Calculations on VTi₃C₂P₂ in P3m1 with DFT-r2SCAN yield a dNN(V–C) of 2.11 Å, a dNN(Ti–C) of 2.15 Å, a dNN(V–P) of 2.42 Å and a dNN(Ti–P) of 2.49 Å.
With DFT-r2SCAN, we obtain for L21 InNi₂U a dNN(Ni–In) of 2.81 Å and a dNN(U–Ni) of 2.81 Å.
With DFT-r2SCAN, we obtain for Ba2HfP2N6 in R-3m a dNN(P–N) of 1.57 Å, a dNN(Hf–N) of 2.18 Å and a dNN(Ba–N) of 2.94 Å.
With DFT-r2SCAN, we obtain for SrCo4B4 in P42/n a distance between nearest boron atoms of 1.79 Å, a dNN(Co–B) of 1.98 Å and a dNN(Sr–B) of 2.79 Å.